Calculated properties

RbCaCoBr5 in C2/c | r2SCAN+U+rVV10 | Curie Weiss temperature: -2.2 K
RbTlMnCl4 in P2_1/m | r2SCAN+U+rVV10 | Curie Weiss temperature: -3.9 K
ZrCo2Ge2 in I4/mmm | r²SCAN | Curie Weiss temperature: -78 K
cobalt ultraphosphate in P2_1/c | r2SCAN+U | Curie Weiss temperature: -2.0 K
Cs2NiVS4 in C2/c | r2SCAN+rVV10 | Curie Weiss temperature: -14 K
Bi3FeO6 in Cmc2_1 | r2SCAN+U | Curie Weiss temperature: -3.4 K
CdZnNi2F8 in Cmmm | r2SCAN+U | Curie Weiss temperature: -16 K
Li4BiMnO6 in C2 | r2SCAN+U | Curie Weiss temperature: -23 K
Ta2VO6 in P42/mnm | r2SCAN+U | Curie Weiss temperature: -42 K
MnInAlTe4 in I-4 | r2SCAN+rVV10 | Curie Weiss temperature: -45 K
Hg3MnS2F6 in P-3m1 | r2SCAN+U+rVV10 | Curie Weiss temperature: -0.13 K
WCo5Al4 in P4/mmm | r²SCAN | Curie Weiss temperature: -388 K
MoCr2MnAl2 in P4mm | r²SCAN | Curie Weiss temperature: -2410 K
Sr2Bi2Ti2OF2 in I4/mmm | r²SCAN (remark: With all its spins parallel, the crystal lies 34 meV per spin above this order in r2SCAN, which is far more than in the model. So its spins don't follow the model, and none of these values can be relied on) | Curie Weiss temperature: 96 K
Zn2MnTaO6 in P1 | r2SCAN+U | Curie Weiss temperature: 5.1 K
C16H32CoN2O16P4 in P-1 | r2SCAN+rVV10 | Curie Weiss temperature: -0.27 K
Fr2TlCrF6 in Fm-3m | r2SCAN+U | Curie Weiss temperature: -1.3 K
Ba2ScMoO6 in I4/mmm | r2SCAN+U | Curie Weiss temperature: -96 K
Tl2MgMnF6 in Fm-3m | r2SCAN+U | Curie Weiss temperature: -3.0 K